First-principles data

## inverse perovskite Dy3InN
DFT (r2SCAN) results
shear elastic modulus: 71.6 GPa
modulus of elasticity: 172 GPa
Poisson's ratio: 0.20
volumetric mass density: 9.30 g/cc
K: 95.6 GPa
Ranganathan–Ostoja-Starzewski anisotropy index: 0.01